{"formula": "triclinic Ga4Al2PBi3Sb2", "sg": "P1", "xc": "DFT (r2SCAN)", "alloy formation enthalpy from the R3 parent compounds Ga4Al2PSb5 and Ga4Al2PBi5 [meV atom⁻¹]": -2.901}